First-principles data

crystal & system & method & remark & ΔBE(In 3d) relative to the In mean in the defect-free film [eV] \\
\hline
glassy InGaZnO₄ & In atom (neighbours O at 2.11, 2.12, 2.20 and 2.24 Å; H at 1.78 Å; nearest metal Zn at 3.01 Å; 1.78 Å from the defect) at an O vacancy holding one H (charge -1; as H on metal; the missing O was bonded to 2 In and 1 Zn; nearest metals In at 2.0 Å, In at 2.1 Å, Zn at 2.4 Å, Ga at 2.8 Å and Ga at 2.9 Å) & HSE06 ΔSCF on r2SCAN geometries & not checked against measurements; a learned potential made the glass; metals trap two of the electrons, and in HSE06 such forms are almost never as stable as charge +1; without the cell's charged background, about 0.2 eV higher per unit of positive charge & 0.13 \\